Computed values

Crystal & Space group & Case & Method & Remark & Result \\
\hline
amorphous indium gallium zinc oxide with an atomic ratio of In:Ga:Zn = 3:1:1 & - & Ga atom (neighbours O at 1.88, 1.96, 1.96 and 2.01 Å; H at 1.66 Å; nearest metal In at 2.95 Å; 1.66 Å from the defect) at an O vacancy with one H 2.8 Å away (charge -1; as H on metal; the missing O was bonded to 3 In and 1 Ga; the metals nearest to the vacant site are Ga at 1.4 Å, In at 2.0 Å, In at 2.5 Å, In at 3.6 Å and Ga at 3.9 Å) & r2SCAN meta-GGA & such values missed their lab check; a learned potential made the glass; metals trap two of the electrons, and in HSE06 such forms are almost never as stable as charge +1 & nuclear quadrupole coupling constant C_Q of ⁷¹Ga 14.2 MHz; η (EFG) 0.30 \\
amorphous Co65Ta35 & - & melt-quenched, begun with parallel moments & DFT (PBEsol) & from only two cells; a learned potential made the glass & mean local moment magnitude 0.10 μB; maximum absolute atomic magnetic moment 0.95 μB \\
zinc-blende GaAs & F-43m & Se on As's site next to interstitial H, charge +1, spin 1/2, about C3v symmetry, nucleus: Ga with 4 As at 2.44 to 2.45 Å, 5.86 Å from the atom with the most spin, mean of 3 alike & HSE06 hybrid DFT & this charge is never the stable one; the isotropic part lacks core polarization & principal value of A(⁶⁹Ga) closest to zero 24.3 MHz; ⁶⁹Ga principal hyperfine coupling constant (second largest in magnitude) 24.4 MHz; ⁶⁹Ga A-tensor eigenvalue of largest magnitude 30.5 MHz \\
amorphous indium gallium zinc oxide with an atomic ratio of In:Ga:Zn = 10:1:1 & - & In atom (bonded to 5 O; to 6 O without the defect; 2.81 Å from the defect) at an O vacancy holding two H (charge +2; as one H on metal and a hydroxyl; the missing O was bonded to 3 In and 1 Ga; nearest metals Ga at 1.8 Å, In at 2.2 Å, In at 2.5 Å, In at 2.8 Å and In at 3.6 Å) & r2SCAN meta-GGA & not checked against measurements; a learned potential made the glass; includes a lasting rearrangement of the glass; without the cell's charged background, about 0.2 eV higher per unit of positive charge; with the core hole its sign may differ & initial-state contribution to the In 1s binding energy shift from the average over In atoms in the defect-free film 0.09 eV; initial-state In 1s core-level binding energy shift relative to the same atom in the defect-free structure 0.15 eV \\
hafnium oxide (HfO$_2$) & Pca2$_1$ & magnesium-magnesium pair (Mg$_\text{Hf}$–Mg$_\text{Hf}$), charge -1, spin 1/2, about C1 symmetry, nucleus: Mg with 7 O at 1.95 to 2.35 Å, part of the defect, 2.06 Å from the atom with the most spin & r²SCAN on HSE06 geometries & this charge is never the stable one; the electron may be partly the host's own; the isotropic part lacks core polarization & A$_{iso}$(²⁵Mg) 0.92 MHz; ²⁵Mg axial hyperfine parameter b (A∥ = a + 2b) -0.28 MHz \\
thermal atomic layer deposition of Mo$_5$Si$_3$ from Mo(C$_6$H$_6$)$_2$ followed by SiH$_3$N(CH$_3$)$_2$ on the Si-terminated Mo$_5$Si$_3$(110) surface & - & doses: 10 Pa for 2 s then 100 Pa for 10 s, with 5 s purges & a mean-field microkinetic model on rev-vdW-DF2 (worse than guessing on published processes) & this model missed its lab check; the model has no sink for the precursor's carbon, so any that stays limits growth; no growth of Mo5Si3, with solid SiC favoured; that may be false, as this functional puts deposition too far uphill; the lack of growth may be false, as a ligand can't leave in the model & net growth per cycle (GPC) of Mo at 200 °C 0.00 atoms/nm²; net growth per cycle (GPC) of Si at 200 °C 0.00 atoms/nm² \\
As vacancy with added NH near the interface of Al2O3 on cation-terminated In0.5Ga0.5As(001) & - & 2.0 Å into In$_{0.5}$Ga$_{0.5}$As from interface 1 (cation-terminated top (001) face of In$_{0.5}$Ga$_{0.5}$As, in contact with Al$_2$O$_3$) & HSE06 hybrid DFT & one site in one model; shallow levels aren't counted & stable charge from the valence band maximum to the conduction band minimum of In$_{0.5}$Ga$_{0.5}$As 1 e \\
4H-SiC & P63mc & Si on C's site next to interstitial O, 4H polytype, charge -1, spin 1/2, on the hexagonal site of C, about Cs symmetry, nucleus: O with 4 Si at 1.82 to 1.90 Å, part of the defect, 1.82 Å from the atom with the most spin & HSE06 hybrid DFT & this charge is never the stable one & oxygen-17 hyperfine interaction tensor eigenvalue closest to zero -60.5 MHz; intermediate-magnitude principal value of the ¹⁷O hyperfine tensor -61.4 MHz; oxygen-17 hyperfine interaction tensor eigenvalue farthest from zero -135 MHz; core-polarization contribution to the ¹⁷O isotropic hyperfine coupling constant 20.4 MHz \\
Fe on Pt's site in free-standing monolayer 1T-PtS2 & - & - & HSE06 hybrid DFT & a charge is only barely stable; such values missed their lab check & (0/+) defect level above the top of the valence band 0.07 eV; (0/+) defect level below the bottom of the conduction band 2.62 eV; Fermi-level position of the +1/0 charge-state transition, with the vacuum level as zero -6.94 eV \\
V_O with added S near the a-HfO$_2$/a-In$_3$GaZn$_2$O$_8$ interface & - & in the amorphous HfO$_2$, 0.1 Å away from interface 1 & TASK & one site in one model; shallow levels aren't counted; the defect moves or rebonds away from this site; includes a wider rearrangement of the stack; a more oxidized form may be more stable; its depth differs with its charge & energetically favored charge state with the Fermi level at the top of the valence band of amorphous In$_3$GaZn$_2$O$_8$ 6 e \\
SnO$_2$ (P42/mnm) with a substitutional selenium concentration of 1.1×10²¹ cm⁻³ (4.17% of the tin positions) & - & neutral dopants in a periodic supercell, undoped r2SCAN lattice parameters, without SOC & HSE06 on r²SCAN geometries & not checked against measurements; one dopant per cell can't show mixed charge states & number of delocalized host-band carriers per dopant atom 0.00 \\
substitutional Ti on Al sites at the Σ3 (111)[1-10] STGB in CsCl-structured RuAl & - & solute coverage 6.49 atoms/nm² & LAK + Landauer transport & the same calculation in r2SCAN missed its lab check on pure metals' clean boundaries; the solute hardly binds there; the solute's site lies off the boundary plane; may not be converged & impurity-induced excess boundary resistance (resistance × area) -0.1 fΩ m²; AR 1.43 fΩ m²; average electron reflection coefficient 66.5 %; conductance per area from the Landauer formula 0.4655 ×10¹⁵ S/m² \\
polar orthorhombic (Pca21) HfO2 with Ba on 6.25% of the cation sites and compensating vacancies on 3.12% of the O sites & - & (111) film at 0% biaxial strain, one quasi-random Hf30Ba2O62 cell, uniform polarization reversal with oxygen crossing the cation planes, through Pbcm & r²SCAN+rVV10 & this method missed its lab check; real films switch at far lower fields & intrinsic switching field from the maximum slope of the energy path, forward 19.8 MV/cm; theoretical intrinsic coercivity from the steepest slope of the polarization-reversal path, backward 17.4 MV/cm \\
amorphous indium gallium zinc oxide with an atomic ratio of In:Ga:Zn = 3:2:1 & - & O atom (bonded to 3 In and 1 Zn; 2.88 Å from the defect) at an O vacancy holding two H (charge +2; as one H on metal and a hydroxyl; the missing O was bonded to 2 In, 1 Ga and 1 Zn; nearest metals Zn at 1.8 Å, Ga at 1.9 Å, In at 2.8 Å, In at 2.8 Å and In at 3.2 Å) & HSE06 on r²SCAN geometries & such values missed their lab check; a learned potential made the glass; the sign means little, as η is near 1 & nuclear quadrupole coupling constant C_Q of ¹⁷O 1.95 MHz \\
anatase TiO2 with 1 Mg for Ti and 1 W for Ti in 16 formula units & - & lowest arrangement found, stress-free, space group Pmm2 & r²SCAN+rVV10 & not checked against measurements & effective CN of Mg atoms 5.9; largest Mg displacement magnitude u$_{max}$ from ideal positions 0.01 Å; average W–ligand bond length 1.905 Å; min. W bond length 1.858 Å; effective CN of W atoms 5.9; largest W displacement magnitude u$_{max}$ from ideal positions 0.04 Å \\
cubic boron arsenide & - & potassium-on-boron substitution (K$_\text{B}$) & DD-RSH-CAM & not converged with the cell's size & zero-phonon line for hole capture in charge state -1 0.93 eV \\